Mo2W2Se6TeS, free-standing 2D crystal / Stillinger-Weber (force field) / ΔE_mix vs. isostructural 2D WMoSe3Te and 2D WMoSe3S 1.119 meV atom⁻¹